Simulation summary

| Compound | Symmetry | Theory | B0 [GPa] |
|---|---|---|---|
| tetragonal Nb4C3N | P4/mmm, No. 123 | DFT (PBEsol) | 323 |
| monoclinic ZrHf2Ca3N6 | C2/m, No. 12 | PET-MAD-S 1.6 (machine-learned potential) | 174 |
| tetragonal RhIr3Cr4 | I4/mmm, No. 139 | hybrid DFT (HSE06) | 335 |
| hexagonal SnInTi4C2 | P-6m2, No. 187 | DFT (PBEsol) | 144 |
| tetragonal NiRuHf2 | P4/mmm, No. 123 | PET-OMat-S (machine-learned potential) | 167 |
| cubic InCuPdTi | F-43m, No. 216 | PET-OMat-S (machine-learned potential) | 127 |
| tetragonal Au2Na3I | P4/mmm, No. 123 | SevenNet-0 (machine-learned potential) | 23 |
| cubic Al2RuHf | F-43m, No. 216 | DFT (LDA) | 174 |